First-principles data

Calculations on CH3CHC(O)CCHCHC adsorbed on Ir(111) with rev-vdW-DF2 yield a shortest C-Ir distance (adsorbate C, surface Ir) of 1.98 angstrom, a shortest O-Ir distance (adsorbate O, surface Ir) of 2.11 angstrom, a longest C–C bond in the adsorbed species of 1.51 angstrom and a C–O bond length in the adsorbate of 1.31 angstrom.